DFT results

- triclinic ordered Hf$_{0.5}$Zr$_{0.5}$O$_2$ in P$\bar{1}$, Mg on the Zr site, alloy with an ordered atomic arrangement: HSE (remark: a charge may not be stable; the host's gap may be too narrow) transition level above valence band (+2/+1) 0.26 eV, transition level below conduction band (+2/+1) 5.19 eV
- diamond-cubic Ge in Fd-3m, P on Ge's site: r2SCAN with HSE06 band edges + a hydrogenic model with r2SCAN's band mass (remark: an unsure finite-size correction; spin-orbit coupling matters here, and is left out; too shallow, from the light mass at Γ; not converged with the cell's size; this method missed its lab check) transition level above valence band (+1/0) 0.76 eV, transition level below conduction band (+1/0) 0.00 eV [expt.: Ge (Fd-3m): defect level below the conduction band = 0.012 eV (for P, shallow donor), defect level below the conduction band = 12 meV (for P, donor ground state)]
- molybdenum adatom on a free-standing trigonal-prismatic (2H) MoSe$_2$ monolayer: rev-vdW-DF2 (remark: the same atoms are lower as another defect; such values missed their lab check) transition level above valence band (+1/0) 0.80 eV, transition level below conduction band (+1/0) 0.70 eV, transition level relative to the vacuum level (+1/0) -4.74 eV, transition level above valence band (0/-1) 0.58 eV, transition level below conduction band (0/-1) 0.92 eV, transition level relative to the vacuum level (0/-1) -4.96 eV
- free-standing 1T-SnS$_2$ monolayer with Ti at the S site: dielectric-dependent range-separated hybrid r2SCAN (remark: the same atoms are lower as another defect; such values missed their lab check) transition level above valence band (+1/0) 2.39 eV, transition level below conduction band (+1/0) 1.20 eV, transition level relative to the vacuum level (+1/0) -5.64 eV, transition level above valence band (0/-1) 2.59 eV, transition level below conduction band (0/-1) 0.99 eV, transition level relative to the vacuum level (0/-1) -5.43 eV
- C substituting for Cl in free-standing monolayer BiOCl: dielectric-dependent range-separated hybrid r2SCAN (remark: one charge is never the lowest in HSE06 (negative U); such values missed their lab check) transition level above valence band (-1/-2) 3.19 eV, transition level below conduction band (-1/-2) 1.74 eV, transition level relative to the vacuum level (-1/-2) -5.62 eV
- tetragonal rutile SnO$_2$, Mg on the Sn site: DD-RSH-CAM (remark: the host's gap may be too wide) transition level above valence band (-1/-2) 2.54 eV, transition level below conduction band (-1/-2) 1.60 eV
- 1T-HfS2 in P-3m1, interstitial O: HSE (remark: a lower state may be missing; this method missed its lab check) transition level above valence band (0/-2) 1.40 eV, transition level below conduction band (0/-2) 0.43 eV
- gold adatom on a free-standing trigonal-prismatic (2H) MoTe$_2$ monolayer: r2SCAN+rVV10 (remark: such values missed their lab check) transition level above valence band (+1/0) 0.10 eV, transition level below conduction band (+1/0) 1.07 eV, transition level relative to the vacuum level (+1/0) -4.97 eV, transition level above valence band (0/-1) 1.01 eV, transition level below conduction band (0/-1) 0.16 eV, transition level relative to the vacuum level (0/-1) -4.07 eV